Calculated properties

According to r²SCAN+D4, AlI$_{2}$Br in C2/m has a density of 3.65 g/cm^3. According to r²SCAN+rVV10, NbOI$_{3}$ in C2 has a net magnetic moment μ of 0.0 μB per atom. At the r2SCAN level, ZnGeS₂ in Pnma shows an E$_{form}$ of -0.6 eV atom⁻¹. According to HSE06, Sc$_{2}$CF$_{2}$ in P$\bar{3}$m1 has a computed electronic band gap of 1.9 eV. According to PBEsol, intermetallic ScAg$_{2}$ in I4/mmm has a volume of 18 Å3/atom. At the r²SCAN, of the electrons alone, at long wavelengths level, ordered TlBr$_{0.5}$Cl$_{0.5}$ in Fm$\bar{3}$m shows an optical birefringence of 0.000 and a refr. index of 2.324. According to r2SCAN, TcAlGe in C2/m has a net magnetic moment μ of 0.0 μB per atom. According to DD-r²SCANH with spin-orbit coupling, Ag$_{5}$PSe$_{4}$Cl$_{2}$ in Amm2 has an offset of the lowest direct gap above the band gap computed with DD-r²SCANH of 0.19 eV. According to r2SCAN, LuYCu2S4 in P3m1 has a volume of 20 Å3/atom. At the r²SCAN+rVV10 level, the barium chromium telluride BaCrTe$_{2}$ in Cmcm shows a volume of 34 Å3/atom. At the r²SCAN+rVV10 level, the molybdenum nickel boride Mo$_{3}$NiB$_{3}$ in Cmcm shows a min ω$_{opt}$(Γ) of 133 cm-1 and a maximum phonon frequency ω$_{max}$ at the Gamma point (no NAC) of 675 cm-1. At the r²SCAN+rVV10 level, Rb2NaScCl6 in Fm-3m shows an E$_{form}$ of -2.4 eV atom⁻¹. At the an independent-particle absorption spectrum with spin-orbit coupling (r²SCAN, with HSE06's shift) level, the mercury indium selenide HgIn$_{2}$Se$_{2}$ in P$\bar{6}$m2 (gap: HSE06, wavelength: 589, thickness: 500) shows a computed blueshift of the optical absorption onset from the electronic band gap, spin–orbit effects included of 0.13 eV, a SOC-included refractive index at a wavelength of 589 nm of 3.12 and a birefringence at 589 nm with SOC of 0.306. At the r2SCAN level, the lithium gold iodide Li$_{3}$Au$_{2}$I$_{5}$ in C222$_{1}$ shows a density of 5.05 g/cm^3, an energy relative to competing phases of 17 meV per atom and a cohesive energy of 2.64 eV atom⁻¹. According to r²SCAN+rVV10, CuIn2Se3I in P1 has an electron effective mass m* of 0.17 m₀. According to r2SCAN, Ca3Ir4Al4 in I-43m has a density of 7.51 g/cm^3, an energy relative to competing phases of 69 meV per atom, a cohesive energy of 5.20 eV atom⁻¹ and a density of states at the Fermi energy of 0.37 per eV per atom.